Calculated properties

BaMg2In2 (I4/mmm) by DFT (PBEsol) → mean atomic volume 28.9 Å³/atom
tetragonal PdSrN (P4/mmm) by DFT (r2SCAN) → mean atomic volume 18.9 Å³/atom